Calculations on TiCrAlC [P6$_{3}$mc] with DFT-r2SCAN yield an electronic density of states near the Fermi level (within about 0.4 eV) of 0.525 states/eV per atom.